Simulation summary

DFT-HSE06 predicts that near-interface N_O plus H in an a-Al₂O₃/a-In₃GaZn₂O₈ stack (2.4 angstroms inside the In₃GaZn₂O₈ (amorphous) from interface 1) (remark: one site in one model; not checked against measurements) has an EB, positive when bound, relative to interstitial H 5.3 Å deep in amorphous In₃GaZn₂O₈, EF = E_CBM of amorphous In₃GaZn₂O₈ of 1.09 eV.